HSE06 ΔSCF on r2SCAN+rVV10 geometries run on (2×1)-reconstructed Si(100) surface with each dimer atom capped by one Cl, surface Cl atom (bonded to Si of the adsorbate; 3.6 Å above the adsorbate-free surface's top heavy atom) beside reacted Si2H6 (split into ClH3Si (with Cl from the slab, with no bond to the surface) and SiH3 (on Si)), surface concentration Γ = 0.85 nm⁻² (remark: its lab check passed, but had no case like this; other products may be lower) finished: core-level Cl 2p3/2 binding energy (from the vacuum level of the adsorbate-free surface, calibrated to one measured line) = 205.17 eV